Computed values

1. gas-phase reaction Al(CH2CHCH2)I2 → AlHI2 + CH2CCH2: ωB97M-V//PBE0-D3(BJ) (remark: not checked against measurements) reaction enthalpy Δ_rH at T = 298 K 169.3 kJ mol⁻¹
2. wurtzite AlN doped with In (25% of all cation sites), with the dopants filling adjacent c-planes in sequence, no external stress, supercell composition Al36In12N48: HSE06 ε_⊥(0) relative to c at fixed strain 8.78, ε_33^S (static) 9.56
3. Si(111), with one H on each top Si atom, etch step Cl2(g) → Cl (on a further Si) + Cl (on a further Si), with the surface's Si-Si and Si-Si and Si-H parted (the first reaction of Cl2 near the Si-Si back bond of (*Si)2SiCl2; once the site has reacted with 1 HCl), 1.15 nm² cell: r2SCAN+rVV10 (remark: this method missed its lab check on barriers; another bond may react more easily) intrinsic activation energy (relative to the adsorbed reactant) 0.64 eV, apparent activation barrier relative to the separated reactants 0.39 eV, transition-state energy relative to the final state, E_TS − E_FS 1.40 eV, overall barrier height, max(E_j − E_i) for state j after state i 0.64 eV
4. amorphous Nb2O5, one Ar atom, at one cell's lowest site, centred 2.72 Å from the nearest atom of the undisturbed glass, closest contact Ar to O 2.87 Å: PBE0-D3(BJ) on r2SCAN+rVV10 geometries (remark: not checked against measurements; a learned potential made the glass) incorporation energy relative to the isolated gas species (negative if bound) 0.19 eV
5. amorphous In-Ga oxide (In:Ga = 1:1), O atom (bonded to 1 In and 2 Ga; 3.60 Å from the defect) at an O vacancy holding two H (charge +2; as one H on metal and a hydroxyl; the missing O was bonded to 1 In and 2 Ga; nearest metals Ga at 1.6 Å, In at 2.1 Å, Ga at 2.7 Å, Ga at 3.0 Å and In at 3.2 Å): HSE06 on r2SCAN geometries (remark: such values missed their lab check; a learned potential made the glass) ¹⁷O NMR quadrupolar coupling parameter C_Q 5.49 MHz
6. originally pristine α-quartz SiO2(0001) siloxane surface that has adsorbed 4.9 HCl per square nanometer, A = 1.44 nm² per surface cell: r2SCAN+rVV10 (remark: a rebuilt layer, which a real surface needn't reach) mean Bader charge per added hydrogen atom bonded to 1 O 0.63 e, mean H-O bond distance for added H coordinated to 1 O 0.965 angstrom
7. P on Se's site in free-standing monolayer GeSe (puckered): r2SCAN+rVV10 favored charge state with the Fermi energy at the gap centre -1 e
8. hydrogen-covered Si0.25Ge0.75 (001) surface with 2×1 periodicity, apart from the reaction site, reaction Si2H6(g) → SiH3* + SiH3* (dissociative adsorption) at the two atoms of one dimer (bare Si and bare Si), lateral cell area of 2.51 nm²: r2SCAN+rVV10 (remark: not checked against measurements; one random arrangement of the alloy) energy of adsorption before reaction, with negative values for bound states -0.44 eV, reaction energy from separated reactants to product -2.63 eV
9. solid C6H18Ge2S (SMILES [CH3][Ge]([CH3])([CH3])[S][Ge]([CH3])([CH3])[CH3]), molecular crystal, sp. gr. C2/c, Z(primitive) = 2, assumed isotypic with the Si analogue: PBE0-D4//rev-vdW-DF2 (remark: the same calculation in rev-vdW-DF2 missed its lab check on differences between like compounds; melting and decomposition are ignored) log10 of the vapor pressure in Pa at -25 °C 0.4, log10 of the vapor pressure in Pa at 25 °C 3.0, log10 of the vapor pressure in Pa at 75 °C 4.8, subl. temp. (VP = 1 mmHg) 279 K
10. Si-terminated IrSi(011) slab (axes b < a < c) carrying adsorbed Ir(CO)3: rev-vdW-DF2 net atoms-in-molecules (AIM) charge of the adsorbate -0.95 e, adsorption-induced work function shift Δφ for a surface area of 1.57 nm² per adsorbate 0.39 eV, highest harmonic vibrational frequency of the adsorbate 2022 cm^-1
11. 4-atom cobalt nucleus on the clean monoclinic HfO2(-111) surface, lowest-energy structure found, unreacted with the surface: r2SCAN+rVV10 (remark: this method missed its lab check) average binding energy per atom of the supported cluster, free-atom reference (positive = bound) 3.07 eV, fragmentation energy into adsorbed clusters of 2 and 2 atoms 1.30 eV
12. Rh [No. 225], exchange of a solute Mo atom with a neighboring Rh vacancy, hop length 2.69 Å, hop vector (0, 0.5, 0.5) in units of the lattice vectors a, b, c: LAK + a wind-force scattering model (remark: the same calculation in r2SCAN missed its lab check; its sign is often wrong in transition metals) electron-wind coefficient K = Z*_wind ρ for current along the jump (negative for a push along the electron flow) 128 uOhm cm
13. the gas-phase oxidative addition Pt(CH3)2 + H2O → PtH(CH3)2(OH): PBE0-D3(BJ)//ωB97X-D3(BJ) (remark: the same calculation in ωB97M-V missed its lab check on transition metals' reaction enthalpies) enthalpy change of the reaction at 298 K 6.4 kJ mol⁻¹
14. reaction 2 Ni(CH2CHCH2)Cp(g) + SiCl4(g) + 8/5 H2(g) → Ni2Si(s) + 16/5 CpH(g) + 4 HCl(g): r2SCAN+rVV10//rev-vdW-DF2 (remark: this method missed its lab check, putting depositions too far uphill) ZPE-uncorrected reaction energy (electronic energies only) 1.36 eV, Gibbs free energy of reaction at 200 °C and 1 bar partial pressure of each gas -0.61 eV, Gibbs free energy of reaction at 300 °C and 1 bar partial pressure of each gas -1.00 eV, Gibbs free energy of reaction at 400 °C and 1 bar partial pressure of each gas -1.37 eV
15. non-crystalline SiO2 with 1 mol of OH per 6 mol of Si (simulation cell Si36O75H6), reaction Si-OH + HF → Si-F + H2O of one molecule with one Si-OH bond, one 1.6 Å bond screened for low product energy, nearest neighbours 4 O for the attacked Si and 1 H plus 1 Si for the leaving O, whose bond angle is 118°: rev-vdW-DF2 on r2SCAN+rVV10 geometries (remark: barely checked against measurements; the glass is a bond-switching model; probably about 0.2 eV too low, to judge by coupled cluster on molecules; the highest of 2 saddles) transition state energy E_TS (referenced to the free gas and pristine glass) 0.84 eV, ΔE‡ relative to the molecule's lowest minimum beside the bond 1.05 eV
16. the gas-phase dissociative ionization e⁻ + Zr(NMe2)2(OH)2 → Zr(NMe2)(OH)2 + NMe2⁺ + 2 e⁻: B2GP-PLYP-D3(BJ)//ωB97X-D3(BJ) (remark: not checked against measurements; a ground state's spin is unsure; the ion is taken intact, though it has a lower isomer) thermochemical onset at 0 K 12.56 eV
17. rutile TiO2(110) after chlorination to a terminal Cl density of 2.6/nm² and a bridging Cl density of 2.6/nm², etch step *TiCl2 + *O + HF(g) + H2O(g) → *TiCl2-F + *O-H + H2O(g) (HF splitting its H-F bond over TiCl2 and O, with H2O as the proton's relay), site with one Ti having initial d(Ti–O) = 1.83, 1.84, 1.96, 2.01 Å and d(Ti–Cl) = 2.47, 2.50 Å, cell area 1.15 nm²: r2SCAN+rVV10 (remark: not checked against measurements; a barrierless path may exist; a higher saddle may lie on the way; includes the strain of a crowded layer; sensitive to the slab's thickness; the barrier may be largely the molecule's release from another site; the saddle covers only a later part of the step) intrinsic activation energy (relative to the adsorbed reactant) 1.05 eV, apparent activation barrier relative to the separated reactants -1.28 eV
18. HfPdGe [No. 11], geometry optimized at the r²SCAN level, axis convention b < a < c: r2SCAN + Boltzmann transport with a constant mean free path (remark: not checked against measurements) transverse ordinary magnetoresistance Δρ/ρ_0 (three-axis mean, B × mean free path = 100 T·nm) 3.1 %, transverse ordinary magnetoresistance Δρ/ρ_0 (three-axis mean, B × mean free path = 1000 T·nm) 81 %, orbital Δρ_∥/ρ_0 averaged over three axes at Bℓ = 100 T·nm 1.8 %, orbital Δρ_∥/ρ_0 averaged over three axes at Bℓ = 1000 T·nm 30 %
19. GaN [No. 186], interstitial lithium at an a-type threading edge dislocation (TED), Burgers vector 1/3⟨11-20⟩, line along [0001], glide plane (1-100), core structure: 5/7 ring, one defect per 10.4 Å of line: r²SCAN shortest bond length of Li at the dislocation core in the +1 charge state 1.85 angstrom, Löwdin charge on Li at the dislocation core in charge state +1 0.82 e, distance from the dislocation core center to the most stable site, q = +1 0.8 angstrom, excess Voronoi volume, in the undecorated dislocation core, of the lowest-energy site for defect charge +1 4.8 %
20. hydroxylated α-Al2O3(0001), with 15.3 bridging OH per nm², band of the O-H stretch of hydrogen-bonded OH bonded to two Al (the higher in wavenumber of 2 such; 2 modes per cell) at the reacting site after the step O-H* + O-MoF5* → (O)2MoF4* + HF (earlier: MoF6 binds at O-H and loses F as HF), 1.4 nm² cell: r2SCAN+rVV10 (remark: such values missed their lab check in r2SCAN+rVV10; the product may have lower forms) intensity-weighted harmonic frequency ΣI_iω_i/ΣI_i 3659 cm^-1, ν̃_harm with H replaced by ²H 2665 cm^-1
21. a regular Si-O bond near the interface of amorphous SiO2 on amorphous InGaZnO4 (model 2), 2.1 Å into the amorphous SiO2 from interface 1, total charge 0, reaction: Si-O + H2O → Si-OH + H-O: r²SCAN (remark: one path at one site in one model; may include a change elsewhere in the stack; not checked against measurements) initial-state energy relative to the isolated neutral site and gas-phase H2O -0.20 eV, saddle-point energy relative to the neutral site and H2O at infinite separation 1.48 eV, relative energy of the final state (zero: separated neutral site and H2O gas molecule) 0.35 eV
22. nitrogen incorporated in place of oxygen in the amorphous Ga2O3 network, O site, d(Ga–O) = 1.81, 1.89, 1.90 Å in the defect-free cell: DD-PBE0 (remark: a learned potential made the glass; not checked against measurements, and a related check on crystals missed; a single hole may be bound too weakly; one site in one model) effective correlation energy U 0.03 eV
23. RuAl [No. 221], freestanding [100]-oriented nanowire, 0.48 nm in diameter,, wire stoichiometry Al2Ru2, 4 atoms in the 1D unit cell, temperature 300 K, axial current flow: RPBE on rescaled r2SCAN geometries (remark: not checked against measurements) conductance in the ballistic limit (Fermi energy shifted by -0.2 eV) 4.89 G₀, conductance in the ballistic limit (Fermi energy shifted by -0.1 eV) 4.10 G₀, conductance in the ballistic limit (Fermi energy shifted by +0.1 eV) 3.16 G₀, conductance in the ballistic limit (Fermi energy shifted by +0.2 eV) 2.96 G₀
24. a-InGaO (In:Ga = 1:5), O atom (neighbours Ga at 1.81 Å (which has 3 O), Ga at 2.07 Å (5 O), In at 2.29 Å (6 O); 2.25 Å from the defect) at an O vacancy (charge +1; the missing O was bonded to 3 Ga; nearest metals Ga at 1.2 Å, Ga at 1.8 Å, Ga at 3.3 Å, Ga at 3.6 Å and Ga at 3.6 Å): LAK on r2SCAN geometries (remark: a learned potential made the glass; this form is never the stable one in HSE06) atomic s spin population ρ_s in the PAW sphere 0.004 electrons, p spin population ρ_p inside the atom's PAW sphere 0.050 electrons
25. near-interface Si dangling bond with three O back-bonds at SiO2/Si(110), 4.3 Å into the amorphous SiO2 from interface 2, total charge 0, reaction: Si• + H2 → Si-H + H: r2SCAN+rVV10 (remark: one path at one site in one model; the reactants have a lower arrangement; the same calculation in HSE06 missed its lab check) forward activation energy 0.22 eV
26. gaseous ReH3, name: rhenium trihydride: ωB97X-D3(BJ) (remark: a ground state's spin is unsure) vibrational zero-point energy 0.435 eV
27. romarchite (SnO), N(i): DD-RSH-CAM closest nitrogen–tin distance, charge state -1 1.97 angstrom
28. gas-phase reaction Ti(vinyl)(NMe2)3 → Ti(NMe2)3 + vinyl: r2SCAN-D4//PBE0-D3(BJ) (remark: not checked against measurements) ΔH_diss(298 K) of the bond 303.7 kJ mol⁻¹
29. nearest-neighbor N_S–N_S pair on opposite sides of a free-standing 2H-WS2 monolayer: rev-vdW-DF2 favored charge state with the Fermi energy at the gap centre 0.00 e
30. 4H-SiC, nearest-neighbor B(C)–B(Si) pair, 4H polytype, charge -1, spin 1/2, on the hexagonal site of Si and the quasi-cubic site of C, about Cs symmetry, nucleus: B with 3 C at 1.69 to 1.70 Å, part of the defect, 2.05 Å from the atom with the most spin: HSE06 C_Q(¹¹B) 1.85 MHz, asymmetry parameter of the electric-field-gradient (EFG) tensor 0.01, local spin population from Voronoi analysis 0.217 electrons, s contribution to the site's PAW-sphere spin magnetisation 0.008 electrons, p contribution to the site's PAW-sphere spin magnetisation 0.119 electrons
31. clean Ru(0001) surface, C atom (bonded to 3 H and Si; one of 6 alike) of intact adsorbed SiMe3(NHSiMe3), adsorbed at a surface density of 0.99 × 10¹⁴ per cm²: PBEsol ΔSCF on r2SCAN+rVV10 geometries (remark: its lab check passed, but had no case like this; at best metastable, as a reacted form is lower; the hole is probably overscreened in this small cell; a charge-transfer final state, so the main line may lie higher) binding energy of the C 1s photoemission line (zero at the Fermi level, calibrated using one measured line) 284.53 eV
32. a-InZnO (In:Zn = 1:1), In atom (bonded to 6 O; 2.70 Å from the defect) at an O vacancy (charge +2; the missing O was bonded to 2 In and 2 Zn; nearest metals Zn at 2.3 Å, In at 2.5 Å, In at 2.7 Å, Zn at 3.1 Å and Zn at 3.2 Å): HSE06 on r2SCAN geometries (remark: such values missed their lab check, which had only other elements; a learned potential made the glass) ¹¹⁵In C_Q 245 MHz